## BaCu$_2$As$_2$ in I4/mmm
r²SCAN results
a-axis resistivity at 300 K: 41 μΩ-cm
c-axis resistivity at 300 K: 90 μΩ-cm

## Zr2Sb in I4/mmm
PBEsol + SOC results
a-axis resistivity at 300 K: 40 μΩ-cm
c-axis resistivity at 300 K: 85 μΩ-cm

## Sr2Ca2In2N in I41/amd
r²SCAN results
a-axis resistivity at 300 K: 46 μΩ-cm
c-axis resistivity at 300 K: 130 μΩ-cm

## MoCo$_2$B$_4$ in Immm
r²SCAN results
a-axis resistivity at 300 K: 11 μΩ-cm
resistivity ρ$_b$ at T = 300 K: 9.0 μΩ-cm
c-axis resistivity at 300 K: 15 μΩ-cm

## SrMg$_2$Au in Cmcm
PBEsol + SOC results
a-axis resistivity at 300 K: 17 μΩ-cm
resistivity ρ$_b$ at T = 300 K: 35 μΩ-cm
c-axis resistivity at 300 K: 30 μΩ-cm

## Ta$_3$W in P4/mmm
r²SCAN results
a-axis resistivity at 300 K: 11 μΩ-cm
c-axis resistivity at 300 K: 11 μΩ-cm

## DyMgSn in I4/mmm
r²SCAN results
a-axis resistivity at 300 K: 20 μΩ-cm
c-axis resistivity at 300 K: 51 μΩ-cm

## SrPdIn$_4$ in Cmcm
r²SCAN results
a-axis resistivity at 300 K: 14 μΩ-cm
resistivity ρ$_b$ at T = 300 K: 28 μΩ-cm
c-axis resistivity at 300 K: 23 μΩ-cm

## LaMn$_2$Si$_2$ in I4/mmm
PBEsol results
a-axis resistivity at 300 K: 260 μΩ-cm
c-axis resistivity at 300 K: 300 μΩ-cm

## Zr$_5$Sb$_3$As in P6$_3$/mcm
r²SCAN results
a-axis resistivity at 300 K: 96 μΩ-cm
c-axis resistivity at 300 K: 54 μΩ-cm

## Hf$_5$MnZn$_4$ in P4/mmm
PBEsol + SOC results
a-axis resistivity at 300 K: 30 μΩ-cm
c-axis resistivity at 300 K: 160 μΩ-cm

## LaCu$_2$Ge$_2$ in I4/mmm
r²SCAN results
a-axis resistivity at 300 K: 16 μΩ-cm
c-axis resistivity at 300 K: 13 μΩ-cm

## CaMg$_2$Au$_4$ in I4/mmm
r²SCAN results
a-axis resistivity at 300 K: 9.9 μΩ-cm
c-axis resistivity at 300 K: 14 μΩ-cm

## Nb$_3$Te$_2$ in I4/mmm
r²SCAN results
a-axis resistivity at 300 K: 25 μΩ-cm
c-axis resistivity at 300 K: 370 μΩ-cm

## La$_3$Sn$_7$ in Cmmm
r²SCAN results
a-axis resistivity at 300 K: 62 μΩ-cm
resistivity ρ$_b$ at T = 300 K: 120 μΩ-cm
c-axis resistivity at 300 K: 86 μΩ-cm

## Zr6O in P-31m
r²SCAN results
a-axis resistivity at 300 K: 78 μΩ-cm
c-axis resistivity at 300 K: 33 μΩ-cm

## MoNiP$_2$ in P6$_3$/mmc
r²SCAN results
a-axis resistivity at 300 K: 22 μΩ-cm
c-axis resistivity at 300 K: 21 μΩ-cm

## TiAl3-type HfGa$_3$
r²SCAN results
a-axis resistivity at 300 K: 11 μΩ-cm
c-axis resistivity at 300 K: 12 μΩ-cm

## ScAg$_4$ in I4/m
r²SCAN results
a-axis resistivity at 300 K: 10 μΩ-cm
c-axis resistivity at 300 K: 9.5 μΩ-cm

## SmAuAl in Pnma
r²SCAN results
a-axis resistivity at 300 K: 83 μΩ-cm
resistivity ρ$_b$ at T = 300 K: 38 μΩ-cm
c-axis resistivity at 300 K: 74 μΩ-cm

## Ba4PdZn3 in Pmm2
r²SCAN results
a-axis resistivity at 300 K: 92 μΩ-cm
resistivity ρ$_b$ at T = 300 K: 100 μΩ-cm
c-axis resistivity at 300 K: 400 μΩ-cm

## NbPd8 in I4/mmm
r²SCAN results
a-axis resistivity at 300 K: 8.0 μΩ-cm
c-axis resistivity at 300 K: 9.9 μΩ-cm

## Au$_4$Al$_3$ in I4/mmm
PBEsol + SOC results
a-axis resistivity at 300 K: 19 μΩ-cm
c-axis resistivity at 300 K: 26 μΩ-cm

## Zr$_2$PdCu$_3$In$_2$ in P$\bar{4}$m2
r²SCAN results
a-axis resistivity at 300 K: 19 μΩ-cm
c-axis resistivity at 300 K: 19 μΩ-cm